First-principles data

| Formula | Space group | Functional | DOS at the Fermi level [per eV per atom] |
|---|---|---|---|
| V2MoZn | P4/mmm | DFT (r2SCAN) | 0.33 |
| Y2Pt6CuB | R-3m | DFT (r2SCAN) | 0.39 |
| UFe2B6 | Immm | DFT (r2SCAN) | 0.53 |
| Ca6As2ON | P4/mmm | DFT (r2SCAN) | 0.27 |